Formula & Symmetry & Functional & Remark & ΔH$_{f}$ [eV/atom] & experiment \\
\hline
ordered Ba$_{0.25}$Sr$_{0.25}$Ca$_{0.5}$I$_{2}$ & Immm, orthorhombic & revTPSS & doubtful: it includes the strain energy of another functional's geometry & -1.83 & - \\
La-Ir-Ga compound LaIrGa$_{3}$ & I4mm, tetragonal & AM05 & - & -0.67 & - \\
Rb$_{2}$HfCl$_{4}$Br$_{2}$ & I4/m, tetragonal & PBEsol & - & -1.96 & - \\
Rh-Cu-Al compound RhCu$_{2}$Al & I4/mmm, tetragonal & PBEsol & - & -0.33 & - \\
V2Se3Te & P-6m2 & rVV10 & - & -0.52 & - \\
CaMg2Cu2 & I4/mmm & MACE-MPA-0 (machine-learned potential) & - & -0.10 & - \\
aluminum yttrium oxide AlYO$_{3}$ & P2$_{1}$/m, monoclinic & HSE06 & - & -2.92 & AlYO3 (perovskite, Pnma): formation enthalpy -1813.4 kJ/mol, or -3.7589 eV/atom (298 K) \\
Ti3MoIr2 & Cmmm & r2SCAN+rVV10+SOC & - & -0.81 & - \\
Mo-Cu-Ag compound Mo$_{6}$CuAg & Pm$\bar{3}$, cubic & PBEsol & - & 0.26 & - \\
Mg2CdZnSe4 & R3m & PET-MAD-S 1.6 (machine-learned potential) & - & -1.13 & - \\
ordered AuIn$_{0.5}$Al$_{0.5}$Te$_{2}$ & I$\bar{4}$, tetragonal & r2SCAN+SOC & doubtful: it includes the strain energy of another functional's geometry & -0.30 & - \\
Ba$_{3}$AsCl$_{3}$ & Pm$\bar{3}$m, cubic & PBEsol & - & -2.07 & - \\
Au2Zn & Cmc21 & HSE06 & - & -0.15 & - \\
strontium yttrium scandium oxide Sr$_{2}$Y$_{3}$ScO$_{8}$ & Pmn2$_{1}$, orthorhombic & SevenNet-l3i5 (machine-learned potential) & - & -3.32 & - \\
WTiZrSnS8 & P-1 & PET-MAD-S 1.6 (machine-learned potential) & - & -1.09 & - \\
Sc2Rh4Cu2B & I4/mmm & PBEsol & - & -0.70 & - \\